{"compound": "Ba2GeS4", "space_group": "Pnma, #62", "method": "DFT-r2SCAN", "formation energy [eV/atom]": -1.70}
{"compound": "Sc7O6N2", "space_group": "Cmcm, #63", "method": "DFT-r2SCAN", "shear modulus [GPa]": 105, "Young's modulus [GPa]": 266}
{"compound": "CaUO4", "space_group": "Cmmm", "method": "DFT-r2SCAN", "calculated band gap [eV]": 2.12}
{"compound": "CsVN2", "space_group": "Fd-3m", "method": "DFT-r2SCAN", "volume [Å³/atom]": 18.0}
{"compound": "digallium trisulfide", "space_group": "Cmc21, #36", "method": "r2SCAN+rVV10, without spin-orbit coupling, averaged at 300 K, over all directions", "mean hole mass [mₑ]": 1.33}
{"compound": "Sr3In", "space_group": "Fm-3m, #225", "method": "DFT-r2SCAN", "magnetic moment [μB/atom]": 0.00}
{"compound": "AlTcSi23O47", "space_group": "P1, #1", "method": "DFT-r2SCAN", "formation energy [eV/atom]": -2.89}
{"compound": "Mo5N6", "space_group": "P63/mcm, #193", "method": "DFT-r2SCAN", "bulk modulus [GPa]": 307}
{"compound": "BiSbSe2S2", "space_group": "Cmc21", "method": "r2SCAN+rVV10", "barrier to sliding [meV/Å²]": 2.12, "barrier to sliding, at the harder gap if there are two [meV/Å²]": 2.12}
{"compound": "Sb8Se9S3", "space_group": "P-1, #2", "method": "r2SCAN+rVV10", "formation energy [eV/atom]": -0.29}
{"compound": "RaSnO3", "space_group": "P63/mmc, #194", "method": "r2SCAN+rVV10", "formation energy [eV/atom]": -2.42}
{"compound": "ScCuBe3Zn", "space_group": "P-6m2", "system": "(11-21) surface", "method": "DFT-r2SCAN", "surface energy [J/m2]": 1.96}
{"compound": "CsAcO2", "space_group": "P63/mmc, #194", "method": "r2SCAN+rVV10", "magnetic moment [μB/atom]": 0.00}
{"compound": "Ni4B3", "space_group": "C2/c", "method": "DFT-r2SCAN", "shear modulus [GPa]": 101, "Young's modulus [GPa]": 265}
{"compound": "Ti3NbB4", "space_group": "Amm2", "method": "DFT-r2SCAN", "volume [Å³/atom]": 10.8}
{"compound": "NbV2Re6N6", "space_group": "P63/mmc, #194", "system": "rich: N", "method": "DFT-r2SCAN", "surface energy of the lowest termination of the easiest face at the N-rich limit [J/m²]": 1.11, "work function of the lowest termination of the easiest face at the N-rich limit [eV]": 6.28}
{"compound": "antimony(III) azide(001)", "space_group": "P-1, #2", "method": "r2SCAN+rVV10", "surface energy [J/m2]": 0.23}
{"compound": "Co8Ga7Ge5", "space_group": "P3m1, #156", "method": "DFT-r2SCAN", "remark": "+2.01 eV on another face", "adsorption energy of C less that of CH3 by r2SCAN [eV]": 2.76}
{"compound": "La4IrCu2Si3HBr", "space_group": "R3m, #160", "method": "DFT-r2SCAN", "formation energy [eV/atom]": -0.93}
{"compound": "RuOsSi2", "space_group": "P21, #4", "method": "DFT-r2SCAN", "bulk modulus [GPa]": 225}
{"compound": "Tl2Hf2O5", "space_group": "P-1", "method": "DFT-r2SCAN", "magnetic moment [μB/atom]": 0.00}
{"compound": "Mg3SiO", "space_group": "P4/mbm, #127", "method": "r2SCAN+rVV10", "magnetic moment [μB/atom]": 0.00}
{"compound": "YSc4N5", "space_group": "R-3m", "method": "DFT-r2SCAN", "formation energy [eV/atom]": -2.10}
{"compound": "Y2ReIr3", "space_group": "R-3m", "method": "DFT-r2SCAN", "shear modulus [GPa]": 86, "Young's modulus [GPa]": 226}
{"compound": "NaPb6GdTh8Cl48", "space_group": "P-3", "method": "r2SCAN+rVV10", "formation energy [eV/atom]": -2.19}
{"compound": "gamma-calcium orthosilicate(100)", "method": "r2SCAN+rVV10", "semilocal ionisation energy [eV]": 4.77, "semilocal electron affinity [eV]": 0.02}
{"compound": "beryllium silicon nitride", "space_group": "Pna21, #33", "system": "start: r²SCAN", "method": "GW (G₀W₀@r2SCAN)", "calculated band gap [eV]": 6.40}
{"compound": "Hg5Cd12GeSe6S12", "space_group": "Cm, #8", "method": "r2SCAN+rVV10", "bulk modulus [GPa]": 54}
{"compound": "Tb4O4(O2)Cl2", "space_group": "C2/m, #12", "method": "DFT-HSE06", "formation energy [eV/atom]": -3.17}
{"compound": "Hf2Pd4Pt9(0001)", "space_group": "P63/mcm, #193", "system": "slab: large", "method": "DFT-r2SCAN", "adsorption energy of H by r2SCAN [eV]": -0.39, "adsorption energy of OH by r2SCAN [eV]": 1.11, "adsorption energy of H less that of OH by r2SCAN [eV]": -1.50}
{"compound": "SrCaO2", "space_group": "I41/amd", "method": "DFT-r2SCAN", "shear modulus [GPa]": 68, "Young's modulus [GPa]": 167}
{"compound": "Cs2PtTe3", "space_group": "P21/m, #11", "method": "r2SCAN+rVV10", "energy above competing phases [meV/atom]": 12}